Calculated properties

Calculations on the reaction Ru(CH2CHCHCH)(PhEt)* → Ru(PhEt)* + CH2CHCHCH* on Ru(10-15) (PhEt: ethylbenzene) with harmonic transition-state theory on RPBE//rev-vdW-DF2 yield a 200 °C forward rate constant, log10(k/s⁻¹) of 9.4, a 300 °C forward rate constant, log10(k/s⁻¹) of 10.1, a 400 °C forward rate constant, log10(k/s⁻¹) of 10.5 and a log₁₀(k_−1/s⁻¹), reverse step, per site with θ = 1 for each reacting adsorbate, T = 300 °C of 8.8.
Calculations on H in an interstitial position in bixbyite In2O3 (Ia-3) (charge state +1, free-carrier scattering neglected) with PBEsol (partly with r2SCAN force constants) + T-matrix and Boltzmann transport (remark: the same calculation in r2SCAN missed its lab check on dopants that give free carriers; the defect's scattering is probably a little low) yield a lattice thermal conductivity κ_L (300 K, 1e17 defects/cm³) of 12.8 W/mK, a lattice component of the thermal conductivity at 300 K with 1 × 10¹⁸ defects per cm³ of 12.8 W/mK, a phononic thermal conductivity at 300 K with 1 × 10¹⁹ defects per cubic centimetre of 12.7 W/mK, a phononic thermal conductivity at 300 K with 1 × 10²⁰ defects per cubic centimeter of 12.1 W/mK and a k_L (300 K, defect conc. 1e21 cm⁻³) of 9.32 W/mK.
With r2SCAN+rVV10, we obtain for SiH2(NMe2)2 adsorbed on hydroxylated monoclinic ZrO2(-111), with 4.5 bridging OH per nm² (coverage 0.75 per nm², intact) (remark: a bond of the surface opens) an E_def(surface) of 2.08 eV, a deformation energy of the adsorbate of 3.81 eV, an interaction energy (E_int) of the distorted fragments, adsorbate and surface of -7.73 eV and a nonlocal correlation contribution to the adsorption energy (dispersion) of -0.65 eV.
With ωB97M-V//r2SCAN+rVV10, we obtain for the reaction OH* + aniline → NHPh* + H2O on non-crystalline TiO2 with 4.1 surface OH groups per square nanometer (surface cell area 1.46 nm²) (remark: not checked against measurements; one patch of a glass that a learned potential made) a ΔE_r for forming the adsorbed products from the non-interacting reactants of -0.79 eV, a reaction energy between isolated reactants and isolated products of 0.05 eV and a ΔE_des (gaseous product) of 0.84 eV.